crystal	space group	theory	remark	formation enthalpy [eV per atom]
MnPtSe4	C2/m	hybrid DFT (HSE06)	not the ground state; doubtful: it includes the strain energy of another functional's geometry	-0.5